First-principles data

Formula & Case & Functional & Mean Bader charge of Y [e] & Mean Bader charge of Hf [e] & Mean Bader charge of O [e] \\
\hline
Pbcn-phase HfO$_2$ with Y substituting 6.25% of the cations, compensated by O vacancies at 1.56% of O sites & -3% biaxial strain relative to the polar phase's (001) plane, lowest-energy orientation for this phase, one Hf$_{30}$Y$_2$O$_{63}$ SQS cell & r2SCAN+rVV10 & 2.25 & 2.72 & -1.37 \\